{"formula": "Ni2GeSi", "sg": "Pmc21", "case": "(010)-oriented surface, 16.9 Å film", "xc": "BLYP", "DOS within ~0.2 eV of E_F [states/eV per atom]": 0.418}
{"formula": "TeSe", "sg": "P4/mmm", "xc": "MS2", "DOS within ~0.2 eV of E_F [states/eV per atom]": 0.522, "Fermi-surface average of v_F [10⁵ m/s]": 14.77}
{"formula": "Si2CGe", "sg": "P3m1", "case": "(11-20)-oriented surface, 5.3 Å film", "xc": "PBE", "DOS within ~0.2 eV of E_F [states/eV per atom]": 0.536}
{"formula": "Ni2InSb", "sg": "Pmn21", "case": "(100) surface, 7.6 Å film", "xc": "RPBE", "DOS within ~0.2 eV of E_F [states/eV per atom]": 0.626}
{"formula": "FeB-type TiSi", "sg": "Pnma", "case": "(100) surface, 9.8 Å film", "xc": "vdW-DF-cx", "DOS within ~0.2 eV of E_F [states/eV per atom]": 0.577}
{"formula": "Pt", "case": "film, in (001) orientation,, about 10 Å thick", "xc": "PBE", "DOS within ~0.2 eV of E_F [states/eV per atom]": 1.875}
{"formula": "PbSnSb2", "sg": "P-6m2", "case": "(11-20)-oriented surface, 10.3 Å film", "xc": "LDA", "remark": "doubtful", "DOS within ~0.2 eV of E_F [states/eV per atom]": 0.460}
{"formula": "NiCu", "sg": "C2/m", "case": "(110)-oriented surface, 7.1 Å film", "xc": "PBEsol", "DOS within ~0.2 eV of E_F [states/eV per atom]": 1.239, "degree of spin polarisation around E_F [%]": -69.06, "maximum site-projected spin moment [Bohr magnetons]": 0.557}
{"formula": "orthorhombic NiGe", "sg": "Pnma", "xc": "r2SCAN", "DOS within ~0.2 eV of E_F [states/eV per atom]": 0.304}
{"formula": "LaMnAs", "case": "film, in (100) orientation,, about 8 Å thick (on the ordered crystal's own axes), with Y for the outermost La", "xc": "r2SCAN", "DOS within ~0.2 eV of E_F [states/eV per atom]": 0.856, "degree of spin polarisation around E_F [%]": -30.07, "maximum site-projected spin moment [Bohr magnetons]": 2.595}
{"formula": "HfN", "sg": "P63/mmc", "case": "(10-10)-oriented surface, 5.4 Å film", "xc": "PBEsol", "DOS within ~0.2 eV of E_F [states/eV per atom]": 0.343}
{"formula": "Pd2AgSn2", "sg": "P3m1", "case": "(11-20)-oriented surface, 6.7 Å film", "xc": "r2SCAN", "remark": "doubtful", "DOS within ~0.2 eV of E_F [states/eV per atom]": 0.360}
{"formula": "Fe2Co5", "case": "film, in (100) orientation,, about 8 Å thick ({310} on the underlying cubic axes), with Ti for the outermost Fe", "xc": "r2SCAN", "remark": "doubtful", "DOS within ~0.2 eV of E_F [states/eV per atom]": 0.788, "degree of spin polarisation around E_F [%]": -57.67, "maximum site-projected spin moment [Bohr magnetons]": 2.795}
{"formula": "NiFe", "sg": "P-6m2", "case": "(11-20)-oriented surface, 3.7 Å film", "xc": "RPBE", "DOS within ~0.2 eV of E_F [states/eV per atom]": 1.235, "degree of spin polarisation around E_F [%]": -76.30, "maximum site-projected spin moment [Bohr magnetons]": 3.120}
{"formula": "TiCoNiAl", "sg": "P4mm", "case": "(110)-oriented surface, 6.2 Å film", "xc": "r2SCAN", "DOS within ~0.2 eV of E_F [states/eV per atom]": 0.654}
{"formula": "TiAl", "sg": "P-6m2", "case": "(11-20)-oriented surface, 7.2 Å film", "xc": "LDA", "DOS within ~0.2 eV of E_F [states/eV per atom]": 0.979}
{"formula": "B2 RuZr", "sg": "Pm-3m", "case": "(110) surface, 11.4 Å film", "xc": "PBE", "DOS within ~0.2 eV of E_F [states/eV per atom]": 0.677}
{"formula": "TiP", "sg": "P63/mmc", "xc": "PBEsol", "DOS within ~0.2 eV of E_F [states/eV per atom]": 0.353}
{"formula": "PdNi", "sg": "Pmmn", "case": "(100)-oriented surface, 8.1 Å film", "xc": "PBE", "DOS within ~0.2 eV of E_F [states/eV per atom]": 1.771, "degree of spin polarisation around E_F [%]": -79.56, "maximum site-projected spin moment [Bohr magnetons]": 0.960}
{"formula": "alpha-Fe", "case": "(111)-oriented surface, 4.9 Å film", "xc": "PBEsol", "DOS within ~0.2 eV of E_F [states/eV per atom]": 1.072, "degree of spin polarisation around E_F [%]": -49.53, "maximum site-projected spin moment [Bohr magnetons]": 3.035}
{"formula": "CrB4", "sg": "Immm", "case": "(110)-oriented surface, 9.6 Å film", "xc": "r2SCAN+rVV10", "remark": "doubtful", "DOS within ~0.2 eV of E_F [states/eV per atom]": 0.317}
{"formula": "eta2-AlCu", "sg": "C2/m", "case": "(100) surface, 13.9 Å film", "xc": "PBE", "DOS within ~0.2 eV of E_F [states/eV per atom]": 0.277}
{"formula": "NbRh", "sg": "P4/mmm", "case": "(110)-oriented surface, 10.0 Å film", "xc": "r2SCAN", "DOS within ~0.2 eV of E_F [states/eV per atom]": 0.935}
{"formula": "Ba2N", "sg": "R-3m", "case": "(11-20)-oriented surface, 7.9 Å film", "xc": "LDA", "remark": "doubtful", "DOS within ~0.2 eV of E_F [states/eV per atom]": 0.192}
{"formula": "WMoSi4", "case": "film, in (100) orientation,, about 8 Å thick ({001} on the underlying tetragonal axes), with As for the outermost Si", "xc": "r2SCAN", "DOS within ~0.2 eV of E_F [states/eV per atom]": 0.706}
{"formula": "γ-TiCu", "sg": "P4/nmm", "xc": "PW91", "DOS within ~0.2 eV of E_F [states/eV per atom]": 0.617, "Fermi-surface average of v_F [10⁵ m/s]": 3.875}
{"formula": "LuNiZnIn", "sg": "F-43m", "case": "(110)-oriented surface, 9.1 Å film", "xc": "WC", "remark": "doubtful", "DOS within ~0.2 eV of E_F [states/eV per atom]": 0.650}
{"formula": "Heusler LiPd2Ge", "sg": "Fm-3m", "case": "(110)-oriented surface, 8.5 Å film", "xc": "LDA", "DOS within ~0.2 eV of E_F [states/eV per atom]": 0.387}
{"formula": "AuAg", "sg": "R-3m", "case": "(11-20)-oriented surface, 8.8 Å film", "xc": "PW91", "DOS within ~0.2 eV of E_F [states/eV per atom]": 0.322}
{"formula": "AlB2-type LuB2", "sg": "P6/mmm", "case": "(11-20)-oriented surface, 8.0 Å film", "xc": "rev-vdW-DF2", "remark": "doubtful", "DOS within ~0.2 eV of E_F [states/eV per atom]": 0.369}
{"formula": "RuP", "case": "film, in (100) orientation,, about 8 Å thick, with Sb for the outermost P", "xc": "PBEsol", "DOS within ~0.2 eV of E_F [states/eV per atom]": 0.767}
{"formula": "InGaNSb", "sg": "Cm", "xc": "rVV10", "remark": "doubtful", "DOS within ~0.2 eV of E_F [states/eV per atom]": 0.255}